Computed values

compound	symmetry	system	method	remark	result
Al0.25Ga0.75N/GaN(0001) with the Al0.25Ga0.75N coherently strained to the substrate	-	Al atom (bonded to 1 H at 1.76 Å and 4 N at 1.93 to 2.00 Å; bonded to the added H; 1.6 Å into the Al0.25Ga0.75N from the interface at the Ga face (0001) of GaN) at interstitial H (charge -1; 2.3 Å into the Al0.25Ga0.75N from the interface at the Ga face (0001) of GaN) in a stack	PBEsol ΔSCF on HSE06 geometries	atoms' shifts narrowly missed their lab check; one small model of the interface; the alloy is an ordered stand-in; the frozen core made Al's shifts 12% off in test molecules	Al 2p BE shift vs. the same atom without the defect -0.62 eV; Al 2p binding-energy shift excluding final-state screening, vs. the same atom with no defect -0.53 eV; final-state component of the Al 2p CLS vs. the same atom in the defect-free cell -0.09 eV
Al2O3/As-terminated In0.5Ga0.5As(001)	-	Al atom (bonded to 1 F at 1.71 Å and 4 O at 1.82 to 2.05 Å; bonded to the added F; 2.2 Å into the amorphous Al2O3 from the interface) at an As dangling bond (backed by one As, one Ga and one In) with added F (charge -1; spin moment 1 μB; 0.2 Å into the In0.5Ga0.5As from the interface) in a stack	PBEsol ΔSCF on HSE06 geometries	atoms' shifts narrowly missed their lab check; one small model of the interface; the alloy is an ordered stand-in; the mean of any spin-split line; the passivant doesn't stay bonded at the defect; the defect has rebonded away from its first site; the frozen core made Al's shifts 12% off in test molecules	Al 2p XPS peak shift toward higher binding energy from the average position inside the amorphous Al2O3 before the defect is introduced -0.84 eV
non-crystalline Al2O3 layer over a non-crystalline SiO2 underlayer	-	Al atom (bonded to 4 O at 1.72 to 1.80 Å; 2.0 Å from the defect's centre; 3.2 Å into the amorphous Al2O3 from the interface) at an O vacancy with added 2 H (charge +4; 2.4 Å into the amorphous Al2O3 from the interface) in a stack	PBEsol ΔSCF on HSE06 geometries	atoms' shifts narrowly missed their lab check; one small model of the interface; includes a wider rearrangement of the stack; an unsure alignment; atoms move off their sites; the passivant doesn't stay bonded at the defect; the frozen core made Al's shifts 12% off in test molecules	Al 2p XPS peak shift toward higher binding energy from the average position inside the amorphous Al2O3 before the defect is introduced 1.55 eV; initial-state Al 2p CLS vs. the mean line of the defect-free a-Al2O3 interior 1.44 eV; core-hole relaxation contribution to the Al 2p chemical shift vs. the defect-free a-Al2O3 interior average 0.11 eV
rhombohedral perovskite AlLaO3	-	hydrogen–hydrogen complex (H_{i}–H_{i}), charge 0, atom: Al with 6 O at 1.90 to 1.93 Å, 2.4 Å from the defect	HSE06 ΔSCF on r2SCAN geometries	such values missed their lab check, which had only other elements	Al 2p core-electron binding energy shift (ΔCEBE) relative to the pristine lattice 0.09 eV
amorphous Al2O3 on amorphous InGaZnO4	-	Al atom (bonded to 4 O at 1.76 to 1.86 Å and 1 F at 1.91 Å; bonded to the added F; 0.2 Å into the amorphous InGaZnO4 from the interface) at an O vacancy with added F (charge +1; 0.7 Å into the amorphous Al2O3 from the interface) in a stack	HSE06 ΔSCF	atoms' shifts narrowly missed their lab check; one small model of the interface; includes a wider rearrangement of the stack; the frozen core made Al's shifts 12% off in test molecules	Al 2p BE shift vs. the same atom without the defect 0.62 eV
bixbyite Y2O3	-	aluminum–silicon complex (Al_{Y}–Si_{Y}), charge +1, on the Y site with 6 O at 2.28 Å and the Y site with 6 O at 2.25 to 2.33 Å, atom: Al with 5 O at 1.84 to 2.07 Å, part of the defect	PBEsol ΔSCF on r2SCAN geometries	such values missed their lab check, which had only other elements	Al 2p XPS chemical shift vs. Al on the Y site (q = 0) 0.14 eV
slab of Al0.25Ga0.75N with SiO2-covered polar faces	-	Al atom (bonded to 4 N at 1.89 to 1.92 Å; 5.6 Å from the defect's centre; 3.9 Å into the Al0.25Ga0.75N from the interface at the N face (000-1) of Al0.25Ga0.75N) at interstitial H (charge +1; 5.1 Å into the Al0.25Ga0.75N from the interface at the N face (000-1) of Al0.25Ga0.75N) in a stack	HSE06 ΔSCF	atoms' shifts narrowly missed their lab check; one small model of the interface; the frozen core made Al's shifts 12% off in test molecules; not converged with the cell's size	Al 2p core-level shift (CLS) from the mean binding energy inside the Al0.25Ga0.75N in the absence of the defect 0.16 eV
alpha-Al2O3	R-3c, No. 167	fluorine–yttrium complex (F_{O}–Y_{Al}), charge -1, atom: Al with 1 F at 1.72 Å and 5 O at 1.85 to 1.97 Å, 1.7 Å from the defect	PBEsol ΔSCF on r2SCAN geometries	such values missed their lab check, which had only other elements	Al 2p core-electron binding energy shift (ΔCEBE) relative to the pristine lattice -0.40 eV
non-crystalline HfO2 layer over a non-crystalline Al2O3 underlayer	-	Al atom (bonded to 5 O at 1.77 to 1.94 Å; 2.3 Å from the defect's centre; 2.1 Å into the amorphous Al2O3 from the interface) at interstitial H (charge +1; 1.9 Å into the amorphous Al2O3 from the interface) in a stack	HSE06 ΔSCF	atoms' shifts narrowly missed their lab check; one small model of the interface; the frozen core made Al's shifts 12% off in test molecules	Al 2p XPS peak shift toward higher binding energy from the average position inside the amorphous Al2O3 before the defect is introduced 0.92 eV
4H-SiC(0001)/Al2O3 interface structure	-	Al atom (bonded to 1 O at 1.82 Å, 1 C at 2.04 Å and 2 Al at 2.49 to 2.52 Å; 1.2 Å from the defect's centre; 1.2 Å into the amorphous Al2O3 from the interface at the C face (000-1) of 4H-SiC) at an O vacancy (charge -2; 1.8 Å into the amorphous Al2O3 from the interface at the C face (000-1) of 4H-SiC) in a stack	PBEsol ΔSCF on HSE06 geometries	atoms' shifts narrowly missed their lab check; one small model of the interface; the frozen core made Al's shifts 12% off in test molecules	Al 2p XPS peak shift toward higher binding energy from the average position inside the amorphous Al2O3 before the defect is introduced -3.72 eV; initial-state Al 2p CLS vs. the mean line of the defect-free a-Al2O3 interior -2.51 eV; core-hole relaxation contribution to the Al 2p chemical shift vs. the defect-free a-Al2O3 interior average -1.21 eV
non-crystalline Al2O3 layer over a non-crystalline In3GaZn2O8 underlayer	-	Al atom (bonded to 4 O at 1.73 to 1.83 Å; 2.4 Å from the defect's centre; 0.8 Å into the amorphous Al2O3 from the interface) at an O vacancy with added H (charge +3; 1.2 Å into the amorphous In3GaZn2O8 from the interface) in a stack	r2SCAN ΔSCF on HSE06 geometries	atoms' shifts narrowly missed their lab check; one small model of the interface; includes a wider rearrangement of the stack; atoms move off their sites; the passivant doesn't stay bonded at the defect; the frozen core made Al's shifts 12% off in test molecules	Al 2p BE shift vs. the same atom without the defect 1.97 eV
Al2O3-on-silicon system with (001) substrate orientation	-	Al atom (bonded to 4 O at 1.74 to 1.84 Å; 2.8 Å from the defect's centre; 2.8 Å into the amorphous Al2O3 from the interface) at an O vacancy (charge +2; 4.3 Å into the amorphous Al2O3 from the interface) in a stack	PBEsol ΔSCF on HSE06 geometries	atoms' shifts narrowly missed their lab check; one small model of the interface; includes a wider rearrangement of the stack; an unsure alignment; the frozen core made Al's shifts 12% off in test molecules	Al 2p BE shift vs. the same atom without the defect 1.02 eV; Al 2p binding-energy shift excluding final-state screening, vs. the same atom with no defect 1.07 eV; final-state component of the Al 2p CLS vs. the same atom in the defect-free cell -0.05 eV
AlAs	-	tellurium–hydrogen complex (Te_{As}–H_{i}), charge 0, atom: Al with 1 H at 1.67 Å, 3 As at 2.43 Å and 1 Te at 3.13 Å, 1.7 Å from the defect	r2SCAN ΔSCF	such values missed their lab check, which had only other elements; one k-point can split like atoms by about 0.3 eV	Al 2p core-electron binding energy shift (ΔCEBE) relative to the pristine lattice -0.35 eV; initial-state Al 2p binding-energy shift with respect to the pristine crystal -0.38 eV; final-state relaxation contribution to the Al 2p BE shift from the perfect-lattice value 0.03 eV
a-Al2O3/β-Ga2O3(-201)	-	Al atom (bonded to 5 O at 1.80 to 1.90 Å; 3.4 Å from the defect's centre; 4.0 Å into the amorphous Al2O3 from the interface) at an O vacancy (charge 0; 1.9 Å into the amorphous Al2O3 from the interface) in a stack	PBEsol ΔSCF on HSE06 geometries	atoms' shifts narrowly missed their lab check; one small model of the interface; the glass has partly ordered; the frozen core made Al's shifts 12% off in test molecules	Al 2p XPS peak shift toward higher binding energy from the average position inside the amorphous Al2O3 before the defect is introduced -0.36 eV; initial-state Al 2p CLS vs. the mean line of the defect-free a-Al2O3 interior -0.25 eV; core-hole relaxation contribution to the Al 2p chemical shift vs. the defect-free a-Al2O3 interior average -0.11 eV
non-crystalline ZrO2 layer over a non-crystalline Al2O3 underlayer	-	Al atom (bonded to 4 O at 1.77 to 1.87 Å and 1 Al at 2.80 Å; 1.9 Å from the defect's centre; 3.8 Å into the amorphous Al2O3 from the interface) at an O vacancy (charge 0; 4.2 Å into the amorphous Al2O3 from the interface) in a stack	PBEsol ΔSCF on HSE06 geometries	atoms' shifts narrowly missed their lab check; one small model of the interface; the frozen core made Al's shifts 12% off in test molecules	Al 2p BE shift vs. the same atom without the defect -0.16 eV; Al 2p binding-energy shift excluding final-state screening, vs. the same atom with no defect 0.19 eV; final-state component of the Al 2p CLS vs. the same atom in the defect-free cell -0.35 eV
a-HfO2 between two Ti3AlC(001) contacts	-	Al atom (bonded to 1 Cl at 2.24 Å and 8 Ti at 2.66 to 3.20 Å; bonded to the added Cl; 0.3 Å into the electrode from the electrode's outer plane) at Cl on O's site (1.9 Å into the amorphous HfO2 from the electrode's outer plane) in a stack	r2SCAN ΔSCF	atoms' shifts narrowly missed their lab check; one small model of the interface; the stack's own moments are left out; the frozen core made Al's shifts 12% off in test molecules	Al 2p BE shift vs. the same atom without the defect -0.28 eV
diamond (C)	-	aluminum–beryllium complex (Al_{C}–Be_{C}), charge -1, atom: Al with 6 C at 1.86 to 2.25 Å and 1 Be at 1.96 Å, part of the defect	PBEsol ΔSCF on r2SCAN geometries	such values missed their lab check, which had only other elements; one k-point can split like atoms by about 0.3 eV	Al 2p XPS chemical shift vs. Al on the C site (q = -1) 1.25 eV
Al2O3 on (0001)-oriented Al0.25Ga0.75N	-	Al atom (bonded to 3 N at 1.90 to 1.99 Å and 1 Ga at 2.72 Å; 1.8 Å from the defect's centre; 3.7 Å into the Al0.25Ga0.75N from the interface at the Ga face (0001) of Al0.25Ga0.75N) at an N vacancy (charge -1; 4.0 Å into the Al0.25Ga0.75N from the interface at the Ga face (0001) of Al0.25Ga0.75N) in a stack	r2SCAN ΔSCF on HSE06 geometries	atoms' shifts narrowly missed their lab check; one small model of the interface; the glass has partly ordered; the frozen core made Al's shifts 12% off in test molecules	Al 2p BE shift vs. the same atom without the defect -0.58 eV
AlN	-	zirconium–nitrogen complex (Zr_{Al}–N_{i}), charge -2, atom: Al with 5 N at 1.94 to 2.01 Å, 1.9 Å from the defect	HSE06 ΔSCF on r2SCAN geometries	such values missed their lab check, which had only other elements	Al 2p core-electron binding energy shift (ΔCEBE) relative to the pristine lattice -1.28 eV